First-principles data

According to PBE0-D3(BJ), the gas-phase reaction InMe2(OiPr) → InMe2(OH) + propene (remark: not checked against measurements) has a HTS − H_reactants at 298 K, single step of 242.9 kJ/mol and a ΔS^‡ for one step at 298 K, 1 bar of 7 J/(mol K).
At the CCSD(T)//PBE0-D3(BJ) level, the gas-phase reaction Hf(OMe)3(OiPr) → HfH(OMe)3 + Me2CO (remark: not checked against measurements; the saddle lies below the separated products) shows a HTS − H_reactants at 298 K, single step of 192.9 kJ/mol.
At the CCSD(T)//PBE0-D3(BJ) level, the gas-phase reaction AlH3(NEtMe2) + NH3 → AlH2(NH2)(NEtMe2) + H2 (remark: not checked against measurements; the barrier from the reactants' complex may be much higher) shows a one-step activation enthalpy at 298 K relative to the separated reactants of 78.2 kJ/mol.
At the CCSD(T)//ωB97X-D3(BJ) level, the bimolecular gas-phase exchange Ga(CH₃)₃ + SiH₂I₂ → Ga(CH₃)₂I + SiH₂ICH₃ (remark: not checked against measurements; its basis overbinds saddles with such heavy atoms, so the barrier is probably too low) shows an activation enthalpy at 298 K relative to the separated reactants on the singlet surface of 87.6 kJ/mol.
According to CCSD(T)//PBE0-D3(BJ), the gas-phase reaction Al(CH3CH(CH3)O)(N(CH3)2)2 → AlH(N(CH3)2)2 + CH3C(CH3)O (remark: the same calculation in ωB97M-V missed its lab check on main-group barriers; the saddle lies below the separated products) has a transition-state enthalpy relative to reactants at 298 K, one step of 160.8 kJ/mol.
At the ωB97M-V//ωB97X-D3(BJ) level, the bimolecular gas-phase exchange SiCl₄ + AlI₃ → SiCl₃I + AlClI₂ (remark: not checked against measurements) shows an activation enthalpy at 298 K relative to the separated reactants on the singlet surface of 73.2 kJ/mol.
According to ωB97M-V//PBE0-D3(BJ), the gas-phase reaction Al(Me-amd)3 + H2O → Al(OH)(Me-amd)2 + HMe-amd (Me-amd: N,N'-dimethylacetamidinato) (remark: not checked against measurements; the saddle lies below the separated products; the reactants first form a complex; the barrier from the reactants' complex may be much higher) has a one-step activation enthalpy at 298 K relative to the separated reactants of -23.8 kJ/mol, a one-step Gibbs activation energy at 298 K and 1 bar with respect to the free reactants of 37 kJ/mol, a one-step Gibbs activation energy at 500 K and 1 bar with respect to the free reactants of 75 kJ/mol and a one-step Gibbs activation energy at 700 K and 1 bar with respect to the free reactants of 112 kJ/mol.
At the PBE0-D3(BJ) level, the gas-phase reaction TeH(nPr) → TeH2 + propene (remark: not checked against measurements) shows a HTS − H_reactants at 298 K, single step of 207.4 kJ/mol and a ΔS^‡ for one step at 298 K, 1 bar of 27 J/(mol K).
According to PBE0-D3(BJ)//ωB97X-D3(BJ), the gas-phase addition of Si₂H₆ to OsO₄ to form OsO₂(SiH₃O)₂ (remark: not checked against measurements) has an activation enthalpy at 298 K relative to the separated reactants on the singlet surface of 60.8 kJ/mol.
At the PBE0-D3(BJ)//ωB97X-D3(BJ) level, the gas-phase ligand exchange SiHCl3 + Al(N(CH3)2)3 → SiHCl2N(CH3)2 + Al(N(CH3)2)2Cl (remark: not checked against measurements) shows an activation enthalpy at 298 K relative to the separated reactants on the singlet surface of -18.3 kJ/mol.
At the PBE0-D3(BJ) level, the gas-phase reaction Zr(tBu)(NMe2)3 → ZrH(NMe2)3 + Me2C=CH2 (remark: not checked against measurements) shows a HTS − H_reactants at 298 K, single step of 125.9 kJ/mol and a ΔS^‡ for one step at 298 K, 1 bar of -4 J/(mol K).
According to r²SCAN-D4//PBE0-D3(BJ), the gas-phase reaction InH2(iBu) → InH3 + Me2C=CH2 (remark: not checked against measurements) has a HTS − H_reactants at 298 K, single step of 107.2 kJ/mol.